{"formula": "orthorhombic CuPd2PtO6", "sg": "Cmmm", "xc": "DFT (r2SCAN)", "shear elastic modulus [GPa]": 49.7, "Young's modulus of elasticity [GPa]": 138, "Poisson coefficient": 0.39, "crystal density [g/cm³]": 8.55, "hydrostatic bulk modulus [GPa]": 199, "universal anisotropy factor AU": 6.6}
{"formula": "monoclinic NaBe2GaF8", "sg": "C2/m", "xc": "DFT (r2SCAN)", "formation energy from the elements [eV atom⁻¹]": -3.20}